When SiC (P63mc) (4H polytype, in tension along [0001], other stresses relaxed) is calculated with r²SCAN, the smallest Christoffel matrix eigenvalue ρv² over all directions at 12.5% tensile strain is 110.3 GPa.
We ran optB88-vdW//r2SCAN+rVV10 on the reaction O-H* + HfCl4 → O-HfCl3* + HCl at a full inhibitor layer of acetic acid (bound by AcOH + OH* → C2H3O2* + H2O; 4.1 per nm²), less one molecule per cell, on amorphous TiO₂ with 4.1 OH/nm² (1.46 nm² cell) (remark: not checked against measurements; one patch of a glass that a learned potential made) and found that its transition-state energy referenced to the reactants at infinite separation is -0.69 eV, its transition-state energy relative to the adsorbed state is 0.49 eV, its transition-state energy difference between the inhibited and uninhibited surfaces (inhibited − uninhibited, each at its best site) is 0.69 eV, its reaction energy to the adsorbed products, relative to the separated reactants is -0.86 eV and its reaction energy from the separated reactants to the separated products is -0.52 eV.
We ran rev-vdW-DF2 on SiH₄(ads) → SiH₃(ads) + H(ads) on TiSi₂(111) (C54 phase, Si termination, Si precoverage 8.8 nm⁻²) (1.36 nm² cell) (remark: this method missed its lab check on clean surfaces' barriers) and found that its energy barrier for the surface reaction from the adsorbed initial state is 0.93 eV, its transition-state energy relative to the separately adsorbed products is 1.48 eV and its transition-state energy referenced to the vapour-phase reactant is 0.71 eV.
When the aqueous cleavage of the Si-O bond of Si(OH)2-O in the ring Si(OH)2O(SiH2O)4 (a cluster model of SiO2) by water (helped by H3PO4) (3 further explicit waters, etchant at 1 mol/L, associative path) is calculated with r2SCAN-D4/SMD//B3LYP-D4 (remark: this method missed its lab check), the Gibbs free energy of association of the separated reactants into the reactant complex at 25 °C is 4.9 kJ mol⁻¹, the ΔG‡(TS1) vs. separated reactants (Si–O formation, 25 °C) is 55.8 kJ mol⁻¹, the relative free energy ΔG of the adduct IM1 at 25 °C (separated reactants taken as zero) is 44.9 kJ mol⁻¹, the ΔG of the second intermediate vs. separated reactants (adduct, 25 °C) is 78.3 kJ mol⁻¹, the G(TS3, Si-O breaking + H transfer) − G(separated reactants) at 25 °C is 82.2 kJ mol⁻¹ and the relative Gibbs energy of the post-reaction complex (25 °C, separated reactants as zero) is 23.3 kJ mol⁻¹.
We ran binary-encounter-Bethe (BEB) theory on Hartree-Fock orbitals with an ωB97M-V threshold on gaseous ZrCpF3 (name: (cyclopentadienyl)trifluorozirconium) (remark: not checked against measurements; Hartree-Fock's electronic state may differ from DFT's) and found that its Maxwellian electron-impact ionization rate coefficient at T_e = 2 eV is 2.8e-16 m³/s, its Maxwellian electron-impact ionization rate coefficient at T_e = 3 eV is 2.2e-15 m³/s, its Maxwellian electron-impact ionization rate coefficient at T_e = 5 eV is 1.5e-14 m³/s and its Maxwellian electron-impact ionization rate coefficient at T_e = 10 eV is 8.7e-14 m³/s.
When Cl-doped β-Ga₂O₃ (C2/m, 1.67% of O sites substituted, 9.5×10²⁰ cm⁻³) (periodic array of neutral dopants, site beside 3 Ga (1 of them tetrahedral), at the undoped r2SCAN lattice, no spin-orbit coupling) is calculated with HSE06 on r2SCAN geometries (remark: not checked against measurements), the scattering potential of the dopant for conduction electrons (product of cell volume and r.m.s. matrix element, wave vector change 0.67 Å⁻¹, 1.19 eV from the band edge) is 36 eV Å³.
We ran GGA-PBEsol on Ni cluster with 4 atoms on Rh(111) (lowest heaped or upright form) and found that its d_min(Ni-Ni) in the cluster is 2.27 Å, its shortest distance to a surface Rh atom is 2.45 Å, its Σq_Bader over the cluster atoms is 0.41 e, its Hirshfeld-partitioned net spin moment on the supported cluster is 3.0 Bohr magnetons and its E_adh (vs. isolated cluster at its as-adsorbed geometry, positive if bound) is 8.50 eV.
When the reaction Si-Si + HF → Si-F + H-Si of one molecule with one Si-Si bond in hydrogenated amorphous silicon carbide (a-SiC:H, 42 at.% H, Si₄₀C₄₄H₆₀ cell) (at one 2.47 Å bond picked for a low transition state, with the attacked Si bonded to 3 C and 1 Si, and the leaving Si to 3 C and 1 Si at angles of 101°, 110° and 119° to the bond) is calculated with r2SCAN+rVV10 (remark: this method missed its lab check on reaction energies; the glass is a bond-switching model), the Gibbs energy of reaction Δ_rG (25 °C, all partial pressures 1 bar) is -0.63 eV, the Gibbs energy of reaction Δ_rG (400 °C, all partial pressures 1 bar) is -0.05 eV and the Gibbs energy of reaction Δ_rG (900 °C, all partial pressures 1 bar) is 0.71 eV.
When an isolated pair of neutral As and Cs atoms (lowest electronic state found, relative to the separate atoms) is calculated with scalar-relativistic ωB97M-V (remark: not checked against measurements), the V(r = 0.7 Å) is 883.9 eV, the V(r = 0.8 Å) is 537.4 eV, the V(r = 0.9 Å) is 335.3 eV, the V(r = 1 Å) is 217.9 eV, the V(r = 1.1 Å) is 146.3 eV and the V(r = 1.2 Å) is 99.99 eV.
We ran PBE0-D3(BJ)//ωB97X-D3(BJ) on the gas-phase electron-impact dissociative ionization BOCl₂ + e⁻ → O⁺ + BCl₂ + 2e⁻ (remark: not checked against measurements) and found that its thermodynamic threshold (T = 0 K) is 19.60 eV.
We ran LAK on r2SCAN+rVV10 geometries on vanadium-doped 2H-WSe₂ (P63/mmc) at a doping level of 5.0×10²⁰ atoms/cm³ (3.12% W-site substitution) (bulk layered crystal, periodic array of neutral dopants, at the undoped r2SCAN+rVV10 lattice, no spin-orbit coupling) (remark: not checked against measurements) and found that its cell volume times rms matrix element of the dopant potential between valence states separated by 0.95 Å⁻¹ and lying 0.27 eV from the band edge is 48 eV Å³.
We ran optB88-vdW//r2SCAN+rVV10 on the reaction C2H5S* → C2H5* + S* at a full inhibitor layer of diethyl sulfide (bound by Et2S → C2H5S* + C2H5*; 2.7 per nm²) on clean W(110) surface (1.48 nm² cell) (remark: r2SCAN+rVV10 missed its lab check on layers' densities and losses) and found that its activation energy (E_act) is 0.28 eV.
We ran r2SCAN+rVV10 on zinc-blende-type GaN alloyed with Lu at a cation fraction of 8.33% (stress-free, one quasi-random Ga44Lu4N48 cell) (remark: not checked against measurements) and found that its cell parameter a is 4.540 Å.
When the gas-phase reaction Ru(CO)4(NCMe) → Ru(CO)4 + MeCN (NCMe: acetonitrile) is calculated with ωB97M-V//PBE0-D3(BJ) (remark: this method missed its lab check), the bond dissociation enthalpy, ΔH_298 is 80.2 kJ mol⁻¹, the G(products) − G(reactants) at 298 K and 1 bar is 35 kJ mol⁻¹, the G(products) − G(reactants) at 500 K and 1 bar is 1 kJ mol⁻¹ and the G(products) − G(reactants) at 700 K and 1 bar is -32 kJ mol⁻¹.
We ran scalar-relativistic LDA on a neutral Se atom interacting with a neutral W atom in vacuum (lowest electronic state found, head-on collision, by centre-of-mass energy) (remark: not checked against measurements) and found that its minimum approach distance at an energy of 1000 eV is 0.672 Å and its minimum approach distance at an energy of 3000 eV is 0.498 Å.
When the reaction RuO4 → RuO4* (in which the surface's Si-N bond parts) at a full inhibitor layer of benzenethiol (bound by PhSH + NH2* → C6H5S* + NH3; 3.4 per nm²) on amorphous Si3N4 with 4.3 NH2 and 4.3 NH per nm² (1.16 nm² cell) is calculated with HSE06-D3(BJ)//r2SCAN+rVV10 (remark: not checked against measurements; from a constrained structure, not a true saddle; its edge-sharing tetrahedra may be unusually reactive; one patch of a glass that a learned potential made; the slab has a lower form), the transition-state energy referenced to the reactants at infinite separation is 2.00 eV, the transition-state energy relative to the adsorbed state is 2.37 eV and the transition-state energy difference between the inhibited and uninhibited surfaces (inhibited − uninhibited, each at its best site) is 1.45 eV.